Simulation summary

| Formula | Space group | Case | Theory | Result |
|---|---|---|---|---|
| MgGeO₃ ilmenite | - | under uniaxial strain of -2% in the [0001] direction | rigid-ion Morse (force field) | elastic strain energy 3.456 meV atom⁻¹; applied uniaxial stress (σ > 0 for tension) -5.604 GPa |
| ScFClI | R3m | - | HSE06+D3(BJ) | atomic volume 21 Å3/atom |
| CdSnPAs | No. 24 | (100)-plane biaxial strain: -1% | DFT-HSE06 | computed lowest direct bandgap 0.751 eV; elastic strain energy 1.512 meV atom⁻¹; mean in-plane normal stress in the tension-positive convention -0.846 GPa |
| Sc-Ag-Sn compound Sc₂AgSn | No. 225 | - | PET-OMat-S (machine-learned potential) | formation enthalpy -0.5 eV/atom |